Within MACE-MPA-0+D3(BJ) (machine-learned potential), orthorhombic Ag₂SiO₃ [P2₁2₁2₁] (+0.8% [010] uniaxial strain) is found to have an E_strain of 0.080 meV/atom and a uniaxial stress (tension positive) of 0.223 GPa.
Within PET-OMat-S (machine-learned potential), trigonal GaRhSrO₆ [P312] is found to have a cell volume per atom of 14 Å^3/atom.
tetragonal Al₃Pt₄MgCa₂ [P4̄m2] was studied in HSE (remark: doubtful: it includes the strain energy of another functional's geometry), where its formation energy equals -1.1 eV atom⁻¹.
Within r²SCAN, rhombohedral In₂MgSiO₆ [R3̄] (cell parameters taken from MgY₂SiO₆) is found to have a computed direct band gap of 2.703 eV.
Within HSE, NaBaLaBr6 [P3] (-0.5% biaxial strain in the (0001) plane) is found to have a length of lattice vector a of 8.141 Å, a c-axis length of 4.824 Å, a density ρ of 4.670 g cm⁻³, an average nearest-neighbor distance ⟨dNN⟩ of 3.107 Å, a minimum distance from La to its nearest neighbors of 3.101 Å and a longest La–X distance (X = first-shell neighbor) of 3.199 Å.
rhombohedral Pd₄CaO₈ [R3̄m] ((0001) biaxial strain, ε = -1.5%) was studied in r²SCAN, where its E_strain equals 4.588 meV/atom and its direction-averaged in-plane stress σip (positive for tension) equals -3.575 GPa.
rhombohedral Ti₃C₂ [R3̄m] (P = 5 GPa) was studied in r²SCAN, where its length of lattice vector a equals 3.050 Å, its c-axis length equals 21.91 Å, its density ρ equals 4.731 g cm⁻³, its average nearest-neighbor distance ⟨dNN⟩ equals 2.094 Å and its average distance from the Ti site to the atoms in its nearest-neighbour shell equals 2.126 Å.
Within r²SCAN, Sn2Pb11Si [R3m] is found to have a density of states within about 0.4 eV of the Fermi energy of 0.253 states/eV per atom.
Within PET-OMat-S (machine-learned potential), tetragonal GaZnCr₄ [P4/nmm] (remark: not the ground state; without LO-TO splitting) is found to have a highest optical phonon frequency at Γ of 291 cm⁻¹.
tetragonal Al₃Mn [P4₂/mnm] ((001) biaxial strain, ε∥ = +1.6%, ε⊥ = 0) was studied in PBEsol+SOC, where its density of states within about 0.4 eV of the Fermi energy equals 0.384 states/eV per atom, its largest local magnetic moment (spin contribution) equals 0.992 μB and its maximum on-site orbital magnetic moment (absolute value) equals 0.015 μB.
tetragonal Sc₅Sb₄S [I4/m] was studied in HSE, where its computed energy gap equals 0.0 eV.
B2 TiCo [Pm-3m] was studied in HSE (remark: doubtful), where its net magnetic moment μ equals 0.5 μB/atom.
Within HSE06+D3(BJ), C5H5Br3GaN [P21/c] is found to have a computed energy gap of 4.9 eV.
Within BEEF-vdW, B19 IrW (sheared by +1.12% between the [001] and [100] axes) is found to have a density of states within about 0.2 eV of the Fermi energy of 0.654 states/eV per atom, an average electron speed at the Fermi level of 5.245 10⁵ m/s, an E_strain of 0.983 meV/atom and a shearing stress of 1.855 GPa.
Cs2SCl4Br2 [I4/mmm] was studied in GGA-PBEsol, where its K0 equals 12 GPa.
Pt2Si [I4/mmm] was studied in r²SCAN, where its length of lattice vector a equals 3.942 Å, its c-axis length equals 5.964 Å, its density ρ equals 14.99 g cm⁻³, its average nearest-neighbor distance ⟨dNN⟩ equals 2.472 Å, its minimum distance from Si to its nearest neighbors equals 2.472 Å and its longest Si–X distance (X = first-shell neighbor) equals 2.472 Å. In experiments on it, a = 3.933, c = 5.91 Å (tetragonal) and the density is 16.268 g/cm³ (X-ray).